DFT results

* tetragonal Mn2Co(001) surface (I4_1/amd), 10.4 Å film: PBEsol (remark: not the ground state; doubtful) mean NN distance 2.421 angstrom, vertical distance between the film's topmost and bottommost nuclei 8.715 angstrom, minimum interatomic distance 2.405 angstrom
* tetragonal Ti3Ru(110) surface (P4/mmm), 4.3 Å film: r2SCAN mean NN distance 2.510 angstrom, vertical distance between the film's topmost and bottommost nuclei 2.004 angstrom, minimum interatomic distance 2.463 angstrom